* Na3As-type Li3P: SCAN harmonic mean of the directional hole effective masses 0.667 m_e
* SnHfSi2O8 (P2/m, #10): SOGGA harmonic mean of the directional hole effective masses 1.457 m_e
* ordered K2Te0.5Se0.5 (P4/mmm, #123): vdW-DF3-opt2 (remark: doubtful) harmonic mean of the directional hole effective masses 2.320 m_e
* Mg2GeSiP4 (I-4): GLLB-SC harmonic mean of the directional hole effective masses 0.401 m_e
* InCu3S2 (C2/m): LDA (remark: doubtful: the gap is so narrow that the bands may be inverted) harmonic mean of the directional hole effective masses 0.249 m_e
* GaAl3AsP2Sb (Cm, #8): r²SCAN harmonic mean of the directional hole effective masses 0.254 m_e, frequency of the highest optical mode at Γ in the computed cell 404.2 1/cm, enthalpy of mixing ΔH_mix from the R3m end members GaAl3P3Sb and GaAl3As3Sb 2.709 meV atom⁻¹
* AlGaS2Te (Cc): HSE06 (remark: doubtful) harmonic mean of the directional hole effective masses 1.713 m_e
* GaB2P3 (Imm2, #44): GGA-PBEsol harmonic mean of the directional hole effective masses 0.277 m_e, Voigt–Reuss–Hill shear modulus 104.1 GPa, Young's modulus (Voigt–Reuss–Hill average) 247.7 GPa, Poisson's ratio from the Hill-averaged bulk and shear moduli 0.190, HV (empirical estimate) 15.72 GPa
* Ca4Mg2Te5S (C2/m, #12): GGA-PBEsol harmonic mean of the directional hole effective masses 0.365 m_e, Voigt–Reuss–Hill shear modulus 27.36 GPa, Young's modulus (Voigt–Reuss–Hill average) 68.12 GPa, frequency of the highest optical mode at Γ in the computed cell 252.6 1/cm, Poisson's ratio from the Hill-averaged bulk and shear moduli 0.245, polycrystalline longitudinal sound velocity 4.321 km s⁻¹
* Ba2HgAsSb (P2_1/m, #11): r²SCAN harmonic mean of the directional hole effective masses 0.137 m_e
* BeCd2O3 (Imm2, #44): r2SCAN+rVV10 (remark: doubtful) harmonic mean of the directional hole effective masses 0.525 m_e
* In2GaAl2N5 (I-4m2, #119): r²SCAN harmonic mean of the directional hole effective masses 0.410 m_e, Voigt–Reuss–Hill shear modulus 87.99 GPa, Young's modulus (Voigt–Reuss–Hill average) 226.4 GPa, elastic stiffness c11 325.3 GPa, elastic stiffness c12 61.22 GPa
* Na4AlInI6 (C2/m): OFR2 harmonic mean of the directional hole effective masses 0.482 m_e, enthalpy of mixing ΔH_mix from the Immm end members Na2AlI3 and Na2InI3 0.347 meV atom⁻¹
* NaAgCdSiO4 (I-4, #82): r²SCAN harmonic mean of the directional hole effective masses 3.211 m_e
* Au2N2C2SO (Pm): rVV10 (remark: doubtful) harmonic mean of the directional hole effective masses 0.989 m_e
* ZnCdInPN4 (Pc, #7): WC harmonic mean of the directional hole effective masses 0.965 m_e
* Cs6Br5Cl (P-62m): r²SCAN (remark: doubtful) harmonic mean of the directional hole effective masses 2.065 m_e
* Li2SiF6 (P-31m, #162): r²SCAN (remark: doubtful) harmonic mean of the directional hole effective masses 6.482 m_e
* LiCaBi (P6_3mc, #186): GGA-PBEsol harmonic mean of the directional hole effective masses 0.563 m_e, Voigt–Reuss–Hill shear modulus 9.94 GPa, Young's modulus (Voigt–Reuss–Hill average) 26.44 GPa, elastic stiffness c11 48.16 GPa, elastic stiffness c12 16.31 GPa
* Mg2CdHgZn2Te6 (P2): MVS harmonic mean of the directional hole effective masses 0.451 m_e
* ordered AlP0.4As0.6 (I-4m2, #119): WC harmonic mean of the directional hole effective masses 0.294 m_e
* ordered AlP0.25As0.75 (R3m, #160): GGA-PBEsol harmonic mean of the directional hole effective masses 0.272 m_e, Voigt–Reuss–Hill shear modulus 40.89 GPa, Young's modulus (Voigt–Reuss–Hill average) 104.0 GPa, elastic stiffness c11 138.2 GPa, elastic stiffness c12 48.69 GPa
* TlSeS (P2_1/c, #14): GGA-PBEsol harmonic mean of the directional hole effective masses 0.434 m_e
* RbKMgGeO4 (I-4, #82): r²SCAN harmonic mean of the directional hole effective masses 2.789 m_e, frequency of the highest optical mode at Γ in the computed cell 804.0 1/cm, enthalpy of mixing ΔH_mix from the I-4 end members K2MgGeO4 and Rb2MgGeO4 11.34 meV atom⁻¹